First-principles data

| compound | symmetry | case | method | remark | result |
|---|---|---|---|---|---|
| elementary step SiH2F2* + * → SiHF2* + H* on NbSi2(10-12) with Si termination | - | - | rev-vdW-DF2 | this method missed its lab check | activation barrier from the adsorbed reactant 0.07 eV; energy of the transition state relative to the gas-phase reactant -0.78 eV |
| amorphous In-Ga-Zn oxide (In:Ga:Zn = 4:2:3) | - | O atom (bonded to 3 In; 3.66 Å from the defect) at interstitial H (charge -1; as a hydroxyl; nearest metals Ga at 2.2 Å, Zn at 2.2 Å, Ga at 2.5 Å, Zn at 2.6 Å and In at 3.1 Å) | r2SCAN meta-GGA | such values missed their lab check; a learned potential made the glass; metals trap two of the electrons, and in HSE06 such forms are almost never as stable as charge +1; includes a lasting rearrangement of the glass | quadrupole coupling C_Q of ¹⁷O 5.21 MHz; field-gradient asymmetry η 0.34 |
| clean Al(111) | - | surface Al atom (bonded to 5 Al, and to Cl and Mo of the adsorbate; 1.4 Å above the adsorbate-free surface's top heavy atom; one of 3 alike) beside the adsorbed product of the step MoCl4* → MoCl3* + Cl* (earlier: MoCl5 dissociates at its bond to Cl), surface concentration Γ = 0.91 nm⁻² | r²SCAN on r²SCAN+rVV10 geometries | the product may have lower forms | Bader charge of Al (ground state) 1.00 e; Bader charge of Al (with the core hole, counting its charge) -0.35 e; range of the initial-state Al 2p3/2 shifts over the like atoms (highest less lowest) 0.15 eV |
| process MoSCl2(g) + e⁻ → MoSCl(g) + Cl⁺(g) + 2e⁻ | - | - | r²SCAN-D4//ωB97X-D3(BJ) | not checked against measurements | thermochemical threshold energy at 0 K 17.25 eV |
| Co on the Si site at the (110) twin boundary in MnP-type NiSi | - | segregant areal density 1.47 nm^-2 | RPBE | not checked against measurements | segregation energy from the same sort of site in bulk NiSi (negative if bound) (most stable site) -0.95 eV |
| phosphosilicate glass (P/Si molar ratio 0.125, simulated as Si32P4O74) | - | reaction Si-O + HCl → Si-Cl + H-O of one molecule with one Si-O bond, single typical site: bond length 1.61 Å, Si under attack with 4 O neighbors, departing O with 2 Si neighbors and a bond angle of 158° | rev-vdW-DF2 on r²SCAN+rVV10 geometries | the same calculation in r2SCAN+rVV10 missed its lab check on reaction energies; the glass is a bond-switching model | reaction energy (from the free gas and the empty glass, negative if favourable) 0.57 eV |
| adsorbed H atom on the bare (111) surface of palladium | - | at an adsorbate coverage of 0.95 per square nanometre | rev-vdW-DF2 | - | shortest bond from adsorbate H to surface Pd 1.80 Å |
| AlCu | #12 | (0 0 1) slab, outer planes as cut: Al/Cu/Cu/Al2Cu at depths of 0.0/1.2/1.3/2.6 Å, axes: 12.1 × 4.1 × 6.9 Å | optB88-vdW//rev-vdW-DF2 | not checked against measurements | surface energy (at mid-range chemical potentials) 1.72 J/m² |